First-principles data

1. MgI2, two-dimensional crystal, uniaxially strained in-plane by -0.8%, normal to a shortest lattice vector: PBE+D3(BJ) E_vac − E_CBM 2.71 eV
2. GaSe, sheet, +1.5% uniaxial strain along a shortest lattice vector: DFT-LDA E_vac − E_CBM 3.98 eV
3. SnGeBi4S8, two-dimensional crystal: DFT (PBEsol) E_vac − E_CBM 5.30 eV
4. HfNI, two-dimensional crystal, both in-plane lattice constants changed by +2%: DFT (PBE) E_vac − E_CBM 4.22 eV
5. Ga2TeSe, two-dimensional crystal: DFT (PBEsol) (remark: doubtful) E_vac − E_CBM 4.18 eV
6. HgZnI4, two-dimensional crystal: DFT (PBE) (remark: doubtful: it relaxed to a cell whose proportions differ from the given one's by over 8%) E_vac − E_CBM 4.24 eV
7. WPCl, two-dimensional crystal, both in-plane lattice constants changed by +1%: HSE06@PBE (remark: doubtful) E_vac − E_CBM 5.10 eV
8. ZrNBr, two-dimensional crystal, both in-plane lattice constants changed by +2%: DFT-LDA E_vac − E_CBM 5.10 eV
9. Hf2ZrS6, two-dimensional crystal, both in-plane lattice constants changed by +1%: rev-vdW-DF2 E_vac − E_CBM 5.35 eV
10. SnS, two-dimensional crystal: SCAN E_vac − E_CBM 2.99 eV
11. BiSbSeTe2, two-dimensional crystal, both in-plane lattice constants changed by +1%: DFT (PBEsol) (remark: doubtful) E_vac − E_CBM 4.61 eV
12. SiPH6F, sheet: PBE+D2 (remark: doubtful) E_vac − E_CBM 2.33 eV
13. La2GeBr2, two-dimensional crystal, both in-plane lattice constants changed by +0.8%: TPSS E_vac − E_CBM 4.25 eV
14. PbO, two-dimensional crystal, both in-plane lattice constants changed by +0.75%: r2SCAN+rVV10+SOC E_vac − E_CBM 1.96 eV
15. W2ZrS3Se3, two-dimensional crystal: DFT (PBE) (remark: doubtful) E_vac − E_CBM 5.27 eV
16. CaHI, two-dimensional crystal: DFT (PBEsol) E_vac − E_CBM 2.71 eV
17. MgZnBr4, two-dimensional crystal, lattice parameters set to MgCdBr4 values: DFT (PBE) E_vac − E_CBM 3.56 eV
18. GeSe, two-dimensional crystal, +1.2% uniaxial strain along the shortest lattice vector: DFT (PBEsol) E_vac − E_CBM 3.52 eV
19. SnGeS2Se2, two-dimensional crystal, +2% uniaxial strain along the shortest lattice vector: HSE06@PBE E_vac − E_CBM 5.55 eV
20. SnGaSbSe4, sheet: r2SCAN meta-GGA (remark: doubtful) E_vac − E_CBM 4.59 eV
21. AsSbSeTe2, two-dimensional crystal: DFT (PBE) E_vac − E_CBM 4.28 eV
22. WMoS4, two-dimensional crystal, -2% uniaxial strain along the shortest lattice vector: AM05 E_vac − E_CBM 3.86 eV
23. W2Se3Te, two-dimensional crystal, both in-plane lattice constants changed by +3.2%: r2SCAN+SOC (remark: doubtful) E_vac − E_CBM 3.98 eV
24. Cu2WS4, two-dimensional crystal, both in-plane lattice constants changed by +1%: DFT (PBEsol) E_vac − E_CBM 4.13 eV